First-principles data

Within r2SCAN, a Ga atom (neighbours O at 1.85, 1.88, 1.89, 2.07 and 2.10 Å; nearest metal Ga at 3.08 Å; 4.73 Å from the defect) at an O vacancy (charge +1; the missing O was bonded to 1 In and 2 Ga; nearest metals Ga at 1.8 Å, Ga at 1.9 Å, In at 2.7 Å, Zn at 3.4 Å and In at 3.5 Å) in amorphous phase of In-Ga-Zn-O with 1:3:2 cation stoichiometry (remark: a learned potential made the glass; this form is never the stable one in HSE06) is found to have a net s spin on the atom (in its PAW sphere) of 0.003 electrons, a net p spin on the atom (in its PAW sphere) of 0.005 electrons and a net d spin on the atom (in its PAW sphere) of 0.002 electrons. The band of the N-H stretch of weakly hydrogen-bonded NH2 bonded to Hf and Si (the lower in wavenumber of 2 such; one mode per cell) at the reacting site after the step N-HfCl3* + NH3 → N-HfCl2(NH2)* + HCl (earlier: HfCl4 binds at N-H and loses Cl as HCl) on β-Si₃N₄(0001) covered with NH₂ (6.0 nm⁻²) and NH (6.0 nm⁻²) (1.5 nm² cell) was studied in PBEsol (remark: not checked against measurements; the product may have lower forms; rough, from few k-points), where its infrared intensity (per cell, summed over both in-plane directions) equals 37 km/mol. the reaction NH3* → NH2* + H* on Ru(0001) precovered with 11.8 O per nm² (1.02 nm² cell) was studied in rev-vdW-DF2, where its N-H distance in the transition state (breaking bond) equals 1.71 Å, its magnitude of the transition state's imaginary frequency (rigid slab) equals 838 cm-1, its net Bader charge on the adsorbate in the transition state equals -0.17 e and its zero-point correction to the forward barrier equals -0.28 eV. Within r²SCAN-D4//ωB97X-D3(BJ), the dissociative attachment process e + ReOBr → O + ReBr⁻ in the gas phase (remark: not checked against measurements; includes a large, rough spin-orbit shift) is found to have a thermochemical threshold energy at 0 K of 5.38 eV. Within r²SCAN+rVV10//PBE0-D3(BJ), the gas-phase reaction Al(acac)(CH3)2 → Al(acac)(CH3) + CH3 (acac: acetylacetonate) (remark: not checked against measurements) is found to have a reaction enthalpy at 298 K of 307.6 kJ/mol. one Re atom on free-standing monolayer h-BN with an isolated B vacancy, rim-substituted by 3 O atoms was studied in r²SCAN+rVV10 (remark: this method missed its lab check), where its energy relative to bulk Re (at its deepest site) equals 7.41 eV and its energy relative to an adatom on the pristine sheet (at its deepest site) equals -0.32 eV. the reaction CCHC* → CHC* + C* on Rh(211) was studied in rev-vdW-DF2 (remark: not checked against measurements), where its reaction energy (each species adsorbed separately) equals -0.89 eV. An Al atom (bonded to 4 O at 1.78 to 1.83 Å; 2.2 Å from the defect's centre; 1.2 Å into the amorphous Al2O3 from the interface) at an O vacancy (charge +2; 0.4 Å into the amorphous Al2O3 from the interface) in a stack of amorphous Al₂O₃/amorphous InGaZnO₄ heterostructure was studied in HSE06 ΔSCF (remark: atoms' shifts narrowly missed their lab check; one small model of the interface; includes a wider rearrangement of the stack; atoms move off their sites; the frozen core made Al's shifts 12% off in test molecules), where its core-level Al 2p binding-energy shift (relative to the mean line inside the amorphous Al2O3 without the defect) equals 0.77 eV. CaCu₂Si₂ (I4/mmm) (r2SCAN structure) was studied in HSE06 + Boltzmann transport with a constant mean free path (remark: the same calculation in r2SCAN missed its lab check), where its ordinary weak-field Hall coefficient at 295 K (negative if electron-like) (field along a) equals 1.00 ×10⁻¹⁰ m³/C, its ordinary weak-field Hall coefficient at 295 K (negative if electron-like) (field along c) equals -0.063 ×10⁻¹⁰ m³/C and its ordinary weak-field Hall coefficient at 295 K (negative if electron-like) (averaged over directions) equals 0.649 ×10⁻¹⁰ m³/C. Within HSE06 on r²SCAN geometries, an In atom (bonded to 6 O; 2.60 Å from the defect) at interstitial H (charge +1; as a hydroxyl; nearest metals Zn at 2.5 Å, Zn at 2.6 Å, In at 2.6 Å, In at 2.6 Å and In at 2.8 Å) in amorphous phase of In-Ga-Zn-O with 5:1:6 cation stoichiometry (remark: such values missed their lab check, which had only other elements; a learned potential made the glass; the sign means little, as η is near 1) is found to have a quadrupole coupling C_Q of ¹¹⁵In of 160 MHz. Within LAK on r²SCAN geometries, an In atom (neighbours O at 2.07, 2.09, 2.11, 2.18 and 2.25 Å; nearest metal Ga at 3.08 Å; 4.05 Å from the defect) at an O vacancy (charge +1; the missing O was bonded to 1 In and 3 Ga; nearest metals In at 2.0 Å, Ga at 2.1 Å, Ga at 2.2 Å, Ga at 2.4 Å and Ga at 3.1 Å) in amorphous In-Ga oxide (In:Ga = 1:2) (remark: not checked against measurements; a learned potential made the glass; the isotropic part lacks core polarization; this form is never the stable one in HSE06) is found to have an isotropic ¹¹⁵In hyperfine coupling of 59.9 MHz, a principal ¹¹⁵In hyperfine value (smallest in size) of 59.2 MHz, a principal ¹¹⁵In hyperfine value (middle in size) of 59.4 MHz and a principal ¹¹⁵In hyperfine value (largest in size) of 61.1 MHz. Within ωB97M-V//ωB97X-D3(BJ), the gas-phase addition WOCl4 + SiH4 → WH(SiH3O)Cl4 (remark: not checked against measurements) is found to have a reaction enthalpy at 298 K of 5.2 kJ/mol, a Gibbs energy of reaction at 100 °C and 1 bar of 53.0 kJ/mol, a Gibbs energy of reaction at 200 °C and 1 bar of 66.4 kJ/mol, a Gibbs energy of reaction at 300 °C and 1 bar of 79.7 kJ/mol and a Gibbs energy of reaction at 400 °C and 1 bar of 93.0 kJ/mol. Within HSE06 on r²SCAN+rVV10 geometries, a free-standing (110) slab of tetragonal (P42/nmc) ZrO₂ with 6 cation layers (indexed on a 3.6 × 3.6 × 5.2 Å cell, with 2 HF taken up on each face per 26 Å² cell) (remark: not checked against measurements; sensitive to the arrangement of H) is found to have a magnitude of the difference between its faces' vacuum levels of 0.00 eV and a change in ionisation energy from the bare film (from the bulk band edge, mean of both faces) of -0.50 eV. A Ru-for-Ir substitution in IrO₂ (P4₂/mnm) was studied in r2SCAN (remark: not checked against measurements), where its solution energy (against bulk Ru and bulk Ir) equals -0.83 eV. Within r2SCAN, bcc Mo symmetric tilt Σ9 (114)/[11̄0] GB with Al solute (substituting for Mo 2.6 Å from the boundary plane, one solute atom per 0.84 nm²) (remark: this method missed its lab check) is found to have a segregation energy from a substitutional site in bulk Mo (negative if bound) of -0.03 eV. Within transition-state theory on ωB97M(2)//PBE0-D3(BJ), the gas-phase reaction RuCp2 + H2O → RuCp(OH) + CpH (remark: not checked against measurements; the saddle lies below the separated products; the barrier from the reactants' complex may be much higher) is found to have a log10 of the rate per molecule in s⁻¹ under 100 Pa of the co-reactant (200 °C) of -22.4, a log10 of the rate per molecule in s⁻¹ under 100 Pa of the co-reactant (300 °C) of -17.0 and a log10 of the rate per molecule in s⁻¹ under 100 Pa of the co-reactant (400 °C) of -13.9. a regular Si-O bond near the interface of SiO2 on the polar faces of 4H-SiC (0.1 Å into the amorphous SiO2 from interface 1, the Si face, (0001), of 4H-SiC against SiO2, total charge 0, reaction: Si-O + H2O → Si-OH + H-O) was studied in HSE06 (remark: one path at one site in one model; the bonds that change differ from those named; not checked against measurements), where its energy of the initial state relative to the neutral site alone and H2O in the gas equals -2.62 eV, its energy of the transition state relative to the neutral site alone and H2O in the gas equals 2.53 eV and its energy of the final state relative to the neutral site alone and H2O in the gas equals 2.35 eV. Slip by 1/3[1̄21̄0] on the (101̄0) plane in GaN (P6₃mc) (between atomic planes 0.92 Å apart, between its closer planes) was studied in r2SCAN, where its slip vector length equals 3.184 Å. Within ωB97M-V//ωB97X-D3(BJ), the reactant complex of the gas-phase reaction Al(CH3CH(CH3)O)(CH3)2 + Si(NH2)(OSiH3)3 → Al(NHSi(OSiH3)3)(CH3CH(CH3)O)(CH3) + CH4 (singlet; second reactant: a molecular model of an amino group on oxide; surface modeled: silicon oxynitride) (remark: not checked against measurements) is found to have an enthalpy at 298 K relative to the separated reactants of -113.6 kJ/mol. Within ωB97M-V//PBE0-D3(BJ), the gas-phase reaction Cl2 → 2 Cl (remark: not checked against measurements) is found to have a reaction enthalpy at 298 K of 244.9 kJ/mol. the gas-phase reaction e + Mo(O)H₂ → MoH₂⁺ + O + 2e with rearrangement of the fragment ion was studied in ωB97M-V//ωB97X-D3(BJ) (remark: not checked against measurements), where its thermochemical threshold energy at 0 K equals 13.34 eV. Within r²SCAN+rVV10, an m-HfO₂ (1̄01) slab in vacuum (P21/c, 12 cation layers) (bare) (remark: not checked against measurements) is found to have a mean bond length of O bound to 2 cations (at the surface) of 2.01 Å, a mean Bader charge of O bound to 2 cations (at the surface) of -1.27 e, a mean bond length of O bound to 3 cations (at the surface) of 2.11 Å and a mean Bader charge of O bound to 3 cations (at the surface) of -1.30 e. Within RPBE ΔSCF on r²SCAN+rVV10 geometries, a surface Ti atom (bonded to H and 7 Si, and to C and Ga of the adsorbate; level with the adsorbate-free surface's top heavy atom) beside reacted GaEt3 (split into C4H10Ga (on Si and Ti) and C2H5 (on Si and Ti)) on pristine (001) facet of C54-type TiSi₂ (coverage 0.64 per nm²) (remark: its lab check passed, but had no case like this; the thin slab distorts; the surface is metastable, as it has a lower form; its calibration, in a metal, may not carry over; other products may be lower) is found to have a core-level Ti 2p3/2 binding energy (from the Fermi level, calibrated to one measured line) of 453.84 eV. initially bare Ir(111), after adsorbing 15.7 F per nm² (0.76 nm² cell) was studied in r²SCAN+rVV10 (remark: from a provisional projection), where its mean F-Ir ICOHP (added F bonded to 1 Ir) equals -4.56 eV and its mean F-Ir bond order ICOBI (added F bonded to 1 Ir) equals 0.51.